Computed values

Task: estimate the DFT (PBEsol) result for MoW2O9 (Cmmm) (+1.5% uniaxial strain along [001]).
Answer: mean atomic volume 15.1 Å3/atom

Task: estimate the DFT (PBE) result for CoZn2O3 (Cmc21) (spins ferromagnetic).
Answer: formation enthalpy -1.17 eV per atom